Computed values

With DFT-HSE06, we obtain for Cd3I5Br (space group Pmmn, orthorhombic) a theoretical smallest direct band-gap energy E_g,dir of 1.85 eV.

Calculations on SnAl2MgAs4 (space group I-4, tetragonal) with DFT-r2SCAN yield a density of 4.12 g/cm³, a formation energy with respect to competing phases of 12 meV atom⁻¹ and a cohesive energy E_c of 3.46 eV atom⁻¹.

Calculations on Ga2Cu3La (space group Cmmm, orthorhombic) with DFT-r2SCAN yield a formation energy of -0.4 eV atom⁻¹.

With DFT-r2SCAN, we obtain for VMg2N3 (space group Cc, monoclinic) a cell volume per atom of 11 A^3/atom.

Calculations on BiBa2SbF2 (space group P-4m2, tetragonal) with r2SCAN+rVV10 yield a cell volume per atom of 29 A^3/atom.

With DFT-r2SCAN, we obtain for PtBaH2 (space group P4/mmm, tetragonal) a cell volume per atom of 15 A^3/atom.

Calculations on CrMoB (space group Fmmm, orthorhombic) (wavelength: 250, thickness: 10) with PBEsol, from the optical spectrum yield a free-carrier plasma frequency ω_p of 4.81 eV.

Calculations on SrH3F5 (space group P1, triclinic) (gap: G0W0) with the Bethe-Salpeter equation (on r2SCAN's bands) yield a lowest singlet exciton binding energy from the Bethe–Salpeter equation of 1.800 eV, a splitting between the lowest singlet and the lowest bright exciton of 0.000 meV, an energy of the first non-dark singlet exciton relative to the lowest singlet of 0.000 meV, a first bright exciton's total oscillator strength of 0.21 per nm³ and an oscillator strength f of the lowest-energy bright exciton, maximized over light polarization of 0.6 per nm³.

Calculations on Ni2RbP2 (space group I4/mmm, tetragonal) with DFT-r2SCAN yield a magnetic moment of 0.0 μ_B/atom.

With r2SCAN+rVV10, we obtain for KNa2Li2Bi4 (space group P4/mmm) a formation energy of -0.4 eV atom⁻¹.

Calculations on Pa4N6S (space group R-3m) with DFT-r2SCAN yield an optical dielectric constant of 10.33, a minimum optical phonon frequency at q = 0 of 68 cm⁻¹ and a highest optical phonon frequency for q → 0 including the nonanalytic term of 737 cm⁻¹.

With PBEsol, from the Fermi surface, we obtain for InSrN (space group P4/nmm, tetragonal) a ⟨ħω_p⟩ of 3.77 eV.

Calculations on KGeSiH (space group P-3m1, trigonal) with G0W0@r2SCAN (with r2SCAN's spin-orbit coupling added) yield a theoretical lowest direct G₀W₀ quasiparticle gap including SOC of 2.42 eV and a theoretical difference between the direct and fundamental band gaps (G0W0+SOC) of 0.00 eV.

With DFT-r2SCAN, we obtain for Be2OsNi (space group Fm-3m, cubic) a cell volume per atom of 10 A^3/atom.

With DFT-r2SCAN, we obtain for Rh3LuH4 (space group Pm-3m, cubic) a formation energy of -0.3 eV atom⁻¹.

With DFT-PBEsol, we obtain for Zn2Ni2Ca (space group I4/mmm, tetragonal) a formation energy of -0.2 eV atom⁻¹.